Computed values

The initial uptake of tricarbonyl(trimethylenemethane)ruthenium after the inhibitor 3-hexyne (100 Pa; a full layer wherever it stays) on bare Ru(0001) versus hydroxylated monoclinic ZrO2(-111), with 4.5 bridging OH per nm² (precursor at 10 Pa) was studied in transition-state theory on optB88-vdW//r²SCAN+rVV10 (no better than guessing on published processes) (remark: r2SCAN+rVV10 missed its lab check on sticking probabilities; first steps on ideal surfaces, not a film's selectivity; the limits are for a further step that takes 1 s or no time; this approach missed its lab check on selectivity; uptake on Ru(0001) is rough; uptake on ZrO2 is rough), where its lower limit of log10 of the uptake-rate ratio Ru(0001)/ZrO2 at 150 °C equals -16.1, its lower limit of log10 of the uptake-rate ratio Ru(0001)/ZrO2 at 250 °C equals -13.0, its lower limit of log10 of the uptake-rate ratio Ru(0001)/ZrO2 at 350 °C equals -11.0, its orders of magnitude by which uptake on Ru(0001) is faster than on ZrO2 at 150 °C, upper limit equals -12.0, its orders of magnitude by which uptake on Ru(0001) is faster than on ZrO2 at 250 °C, upper limit equals -7.4 and its orders of magnitude by which uptake on Ru(0001) is faster than on ZrO2 at 350 °C, upper limit equals -6.0.